Simulation summary

## Ti2TaRu4Al (space group R3m), Sc substituting for Ta, 1 in 4
r²SCAN results
density of states within about 0.4 eV of the Fermi level: 0.352 states/eV per atom

## Heusler MnCo2Si (space group Fm-3m), Pd substituting for Si, 1 in 8
r²SCAN results
density of states within about 0.4 eV of the Fermi level: 0.396 states/eV per atom
net spin moment of the cell: 42 μB
largest spin moment on one atom: 3.267 μB

## CuRh₃Y₂ (space group R3̄m), substitutional Au on the Cu site, 1-in-4 replacement
GGA-PBEsol results
density of states within about 0.4 eV of the Fermi level: 0.747 states/eV per atom

## Ni₂CoSi₃ (space group P2₁/m)
GGA-PBEsol results
density of states within about 0.4 eV of the Fermi level: 0.269 states/eV per atom

## InZnNiTi (space group F4̄3m), neutral Ni monovacancy, 32-atom host supercell
GGA-PBEsol results
density of states within about 0.4 eV of the Fermi level: 0.582 states/eV per atom

## VW₂Ta₅C₈ (space group Cm), neutral C monovacancy (next to 6 Ta), 48-atom host supercell
HSE results
density of states within about 0.4 eV of the Fermi level: 0.277 states/eV per atom

## Sc5Au4In (space group P4/mmm)
vdW-DF3-opt1 results
density of states within about 0.4 eV of the Fermi level: 0.857 states/eV per atom

## TaSiC₂ (space group Cm), substitutional P on the C site (site 5 of 8), 1-in-24 replacement
HSE results
density of states within about 0.4 eV of the Fermi level: 0.234 states/eV per atom

## Al₃PtTi₂ (space group Cmmm), neutral Pt monovacancy, 36-atom host supercell
GGA-PBEsol results
density of states within about 0.4 eV of the Fermi level: 0.694 states/eV per atom

## L10 PtNi (space group P4/mmm), substitutional Pd on the Ni site, 1-in-16 replacement
optB88-vdW results
density of states within about 0.4 eV of the Fermi level: 1.522 states/eV per atom
spin polarisation near the Fermi level: -27.75 %
net spin moment of the cell: 14.34 μB
largest spin moment on one atom: 0.664 μB

## Y₄AsSe₃ (space group Pm3̄m), substitutional P on the Se site, 1-in-12 replacement
GGA-PBEsol results
density of states within about 0.4 eV of the Fermi level: 0.403 states/eV per atom

## In₅Ag₉ (space group P3m1), substitutional Cd on the In site (site 4 of 5), 20% Cd substitution
r2SCAN+SOC results
density of states within about 0.4 eV of the Fermi level: 0.302 states/eV per atom

## PtPu (space group Cmcm), neutral Pu on the Pt site, 24-atom host supercell
r²SCAN results
density of states within about 0.4 eV of the Fermi level: 1.610 states/eV per atom
spin polarisation near the Fermi level: 65.90 %
net spin moment of the cell: 71.06 μB
largest spin moment on one atom: 6.030 μB

## GaNi₅As (space group P4/mmm), substitutional Si on the As site, 1-in-4 replacement
GGA-PBEsol results
density of states within about 0.4 eV of the Fermi level: 0.621 states/eV per atom

## WNbHf₂C₄ (space group P1̄), substitutional Mo on the Nb site, 1-in-4 replacement
HSE results
density of states within about 0.4 eV of the Fermi level: 0.224 states/eV per atom

## AuVTi₂ (space group P4₂/mmc), substitutional Mn on the Ti site, 1-in-16 replacement
HSE results
remark: doubtful: the cells may be in different spin or electronic states, so their differences needn't come from the stated change
density of states within about 0.4 eV of the Fermi level: 0.449 states/eV per atom
net spin moment of the cell: 7.69 μB

## Ru₅Ta (space group C2/c), neutral Ta monovacancy, 36-atom host supercell
HSE results
density of states within about 0.4 eV of the Fermi level: 0.783 states/eV per atom

## Pd₅Mn (space group C2/m)
OFR2 results
remark: not the ground state
density of states within about 0.4 eV of the Fermi level: 1.167 states/eV per atom
spin polarisation near the Fermi level: 12.29 %
largest spin moment on one atom: 4.058 μB

## InAgZr₆ (space group Pm3̄), substitutional Mg on the In site, 1-in-4 replacement
r2SCAN+D3(BJ)-ATM+SOC results
density of states within about 0.4 eV of the Fermi level: 0.958 states/eV per atom

## NiNbSi₂ (space group P4/nmm), neutral Si monovacancy (4-fold site), 32-atom host supercell
r²SCAN results
density of states within about 0.4 eV of the Fermi level: 0.535 states/eV per atom
spin polarisation near the Fermi level: -4.24 %
net spin moment of the cell: 1.781 μB
largest spin moment on one atom: 0.216 μB

## VNb₃O₈ (space group Pm)
DFT-LDA results
density of states within about 0.4 eV of the Fermi level: 0.614 states/eV per atom
spin polarisation near the Fermi level: 19.10 %
largest spin moment on one atom: 1.945 μB

## ZnNiIrNb (space group I4̄m2)
HSE12 results
remark: doubtful: the average over energy may be far from the value at the Fermi level itself, and can even change the other way
density of states within about 0.4 eV of the Fermi level: 0.171 states/eV per atom

## Pd5GaP (space group P4/mmm)
HSE results
density of states within about 0.4 eV of the Fermi level: 0.119 states/eV per atom

## Mn₂YSi₂ (space group I4/mmm), substitutional Ga on the Si site, 10% Ga substitution
MS1 results
density of states within about 0.4 eV of the Fermi level: 0.501 states/eV per atom
spin polarisation near the Fermi level: -30.72 %
net spin moment of the cell: 20.56 μB
largest spin moment on one atom: 2.334 μB

## Zr₂Hf₂C₃O (space group R3̄m), substitutional S on the O site, 1-in-4 replacement
vdW-DF2 results
density of states within about 0.4 eV of the Fermi level: 0.311 states/eV per atom

## Ag₃AuY₄ (space group P4/mmm), neutral Au interstitial, 32-atom host supercell
r²SCAN results
density of states within about 0.4 eV of the Fermi level: 0.621 states/eV per atom

## RuIr2Co (space group I-4m2)
rev-vdW-DF2 results
density of states within about 0.4 eV of the Fermi level: 1.266 states/eV per atom

## PdFe₂B₂ (space group P4/mbm)
r²SCAN results
density of states within about 0.4 eV of the Fermi level: 0.560 states/eV per atom
spin polarisation near the Fermi level: -42.27 %
shear modulus (Hill average): 101.7 GPa
Young's modulus (Hill average): 263.4 GPa
elastic constant C11: 372.2 GPa
elastic constant C12: 164.4 GPa

## Nb3V2CN4 (space group P3m1), neutral Nb vacancy (site 3 of 3), 40-atom cell
v2-sregTM results
density of states within about 0.4 eV of the Fermi level: 0.355 states/eV per atom

## Al₂NiRu₂ (space group I4mm), neutral Ni on the Al site (14-fold site), 25-atom host supercell
GGA-PBEsol results
density of states within about 0.4 eV of the Fermi level: 1.089 states/eV per atom

## KPtF₆ (potassium hexafluoroplatinate(V)) (space group R3̄m), substitutional Sr on the K site, 12.5% Sr substitution
HSE results
remark: doubtful: the cells may be in different spin or electronic states, so their differences needn't come from the stated change
density of states within about 0.4 eV of the Fermi level: 0.453 states/eV per atom

## W₇Ti (space group Im3̄m), substitutional Hf on the Ti site, 1-in-4 replacement
HSE results
density of states within about 0.4 eV of the Fermi level: 0.357 states/eV per atom